At the PBEsol ΔSCF on r2SCAN+rVV10 geometries level, a surface O atom (bonded to 3 Hf; 1.8 Å below the surface's top heavy atom; one of 4 alike) of aminated monoclinic HfO2(001), with 3.8 bridging NH2 and 3.8 bridging OH per nm² (remark: its lab check passed, but had no case like this; the surface is metastable, as it has a lower form) shows a binding energy Eb of the oxygen 1s level with respect to the vacuum level on a scale anchored to one measured peak of 534.69 eV and a ΔEB(O 1s) relative to the substrate line of -0.12 eV.